formula & theory & remark & std. dev. of the (+2/0) CTL over VBM sites [eV] & standard deviation among valence-band-edge sites of the +2/0 charge-state transition level referenced to the valence band maximum [eV] \\
\hline
self-trapped holes (a peroxide at charge +2) in amorphous Ga-Zn oxide (Ga:Zn = 2:1) & DD-PBE0 & a learned potential made the glass; not checked against measurements, and a related check on crystals missed & 0.17 & 0.20 \\